RbHS (P21/m), +1.5% biaxial strain in the (010) plane | r2SCAN+D3(BJ)-ATM | strain-induced change in total energy 0.766 meV per atom | mean in-plane stress σ∥ (positive = tensile) 0.309 GPa
orthorhombic CsPbBr3, +1.6% uniaxial strain along [010], other dimensions held | r2SCAN | strain-induced change in total energy 0.842 meV per atom | axial stress under uniaxial loading (tensile positive) 0.434 GPa
2H-AlP, -1% biaxial strain in the (0001) plane | PET-OMat-S (machine-learned potential) | strain-induced change in total energy 2.551 meV per atom | mean in-plane stress σ∥ (positive = tensile) -1.973 GPa
C15 ZrCo2 (Fd-3m), -0.8% uniaxial strain along [001] | SevenNet-0 (machine-learned potential) | strain-induced change in total energy 0.288 meV per atom | axial stress under uniaxial loading (tensile positive) -0.843 GPa
GaAlNP (R3m), -0.5% biaxial strain in the (0001) plane | PBEsol | strain-induced change in total energy 0.563 meV per atom | mean in-plane stress σ∥ (positive = tensile) -1.114 GPa
tetragonal scheelite BiVO4 (I41/a), +3% biaxial strain in the (110) plane | r2SCAN | strain-induced change in total energy 11.38 meV per atom | mean in-plane stress σ∥ (positive = tensile) 3.940 GPa
Y2In2GaN5 (No. 166), -2.25% biaxial strain in the (10-10) plane | PBEsol | strain-induced change in total energy 12.73 meV per atom | mean in-plane stress σ∥ (positive = tensile) -7.631 GPa
Ga3AlAs2Sb2 (No. 160), +2% uniaxial strain along [1-100], other dimensions held | r2SCAN | strain-induced change in total energy 3.568 meV per atom | axial stress under uniaxial loading (tensile positive) 2.184 GPa